Q: What does DFT-r2SCAN give for BaZn2P2 in Pnma, #62?
A: The elastic constant (C11) is 103 GPa, the elastic constant (C12) is 38.5 GPa, the elastic constant (C13) is 43.2 GPa, the elastic constant (C22) is 133 GPa, the elastic constant (C23) is 39.0 GPa and the elastic constant (C33) is 134 GPa.

Task: estimate the DFT-r2SCAN result for Cs2Hg3CdF12 in R-3m.
Answer: volume 21 Å³ per atom

Q: What does r2SCAN+rVV10 give for K3NaAg2Sb2 in Pm, #6?
A: The nearest neighbours (Ag–Sb) is 2.69 Å, the nearest neighbours (Na–Sb) is 3.37 Å, the nearest neighbours (K–Sb) is 3.41 Å, the nearest neighbours (K–Na) is 3.49 Å and the nearest neighbours (K–K) is 3.55 Å.

Q: What does DFT-r2SCAN give for KCuUS4 in P-1, #2?
A: The electron mass (at 13° from the normal to the ab plane) is 4.7 m_e and the electron mass (at 12° from a) is 7.6 m_e.

Task: estimate the r2SCAN shifted to the HSE06 gap result for Sr2BN2I in P2_1/m, #11.
Answer: refractive index at 589 nm (along b) 1.91, refractive index at 589 nm (at 5° from c) 1.95 and refractive index at 589 nm (nearly perpendicular to the bc plane) 2.00

Q: What does DFT-r2SCAN give for Sc6CuSe2 in P-62m, #189?
A: The net moment is 0.1 μB per atom.

Task: estimate the r2SCAN+U result for CrV2O6 in Pc, #7.
Answer: magnetisation 0.52 T

Task: estimate the r2SCAN+rVV10 result for Ag8GeTe6 in P1, #1.
Answer: states at Fermi level with spin-orbit coupling 0.005 per eV per atom

Task: estimate the r2SCAN+rVV10 result for GdCl4 in C2/m, #12.
Answer: energy of formation -2.1 eV per atom

Task: estimate the DFT-r2SCAN result for Y2Ga3Al3(BO3)8 in P1, #1.
Answer: distance to the next valence band 0.01 eV

Task: estimate the DFT-r2SCAN result for K2Co3S4 in Fmmm, #69.
Answer: elastic constant (C44) 5.8 GPa, elastic constant (C55) 13.4 GPa and elastic constant (C66) 23.9 GPa

Task: estimate the DFT-r2SCAN result for SrCa2LaPd in P4/mmm, #123.
Answer: field gradient Vzz (Sr) 1.61 ×10²¹ V/m², field gradient's asymmetry (Sr) 0.00, quadrupole coupling size (Sr) 11.9 MHz, highest NQR line (Sr) 1.98 MHz, field gradient Vzz (Ca) -4.69 ×10²¹ V/m² and field gradient's asymmetry (Ca) 0.10